Task: estimate the PBEsol result for GaCoF₆ in R3̄.
Answer: formation energy per atom -2.12 eV/atom

Task: estimate the LDA result for Mo₂CoGe in F4̄3m.
Answer: density of states N(E) averaged over approximately EF ± 0.2 eV 0.856 states/eV per atom, average electron speed at the Fermi level 2.529 10⁵ m/s, spin polarization near EF 40.23 % and maximum site-projected spin moment 0.577 μB

Task: estimate the TASK result for V₂Cu₃Ni₃ in Pmmm (+1.2% axial strain in the [010] direction).
Answer: density of states N(E) averaged over approximately EF ± 0.2 eV 1.014 states/eV per atom, spin polarization near EF 90.60 % and maximum site-projected spin moment 2.157 μB

Q: What does PBEsol give for Al₇PN₂Sb₄ in R3m?
A: The calculated electronic band gap is 0.00 eV.

Task: estimate the HSE06 result for SnHg2ZnTe4 in P-4m2.
Answer: calculated electronic band gap 0.47 eV

Task: estimate the r²SCAN result for IrCo4 in C2/m.
Answer: magnetic moment per atom 1.63 μB/atom

Q: What does GFN1-xTB (tight binding) give for B20 CoSi in P2₁3 (+1% axial strain in the [111] direction)?
A: The strain energy is 0.638 meV/atom and the uniaxial stress (tension positive) is 1.742 GPa.

Q: What does PBEsol give for ReNi₅Al in P4/mmm (lattice fixed to that of MnNi₅Al)?
A: The C33 is 224.6 GPa, the C44 is 89.49 GPa, the polycrystalline Poisson's ratio ν (Hill average) is 0.358, the longitudinal sound velocity vl (polycrystalline) is 5.497 km s⁻¹, the transverse elastic wave velocity in the polycrystal is 2.582 km s⁻¹ and the θD^el is 380.5 K.

Task: estimate the r²SCAN result for Mo₄AlRuN₂ in P6̄m2 (-1.5% uniaxial deformation along [112̄0], cell otherwise fixed).
Answer: density of states N(E) averaged over approximately EF ± 0.2 eV 0.594 states/eV per atom, strain energy 3.173 meV/atom and uniaxial stress (tension positive) -5.557 GPa

Q: What does HSE06 give for BaZrAs₂ in P6₃/mmc ((101̄0) biaxial strain, ε = -0.5%)?
A: The calculated electronic band gap is 0.00 eV.

Q: What does PBEsol give for La₂CoIr₃B₄C₂ in P4₂/mcm?
A: The density of states N(E) averaged over approximately EF ± 0.4 eV is 0.542 states/eV per atom and the E − E(C222 ordering) is -0.696 meV/atom.

Task: estimate the PET-OMAD-S (machine-learned potential) result for Pd₄CuGa in C2/m.
Answer: formation energy per atom -0.38 eV/atom

Task: estimate the SCAN result for MgPt4PdSb in P4/mmm (+0.75% biaxial strain in the (001) plane).
Answer: calculated electronic band gap 0.00 eV

Q: What does HSE06 give for HfTe in P63/mmc (remark: doubtful)?
A: The average electron speed at the Fermi level is 5.456 10⁵ m/s.

Task: estimate the r²SCAN result for Nb₂MoNi in Fm3̄m (lattice fixed to that of Nb₂MoRu) (remark: doubtful: the cells may be in different spin or electronic states, so their differences needn't come from the stated change).
Answer: magnetic moment per atom 0.28 μB/atom

Task: estimate the PBEsol result for TiVS2 in P-3m1.
Answer: density of states N(E) averaged over approximately EF ± 0.4 eV 0.675 states/eV per atom and E − E(P3̄1m ordering) -0.516 meV/atom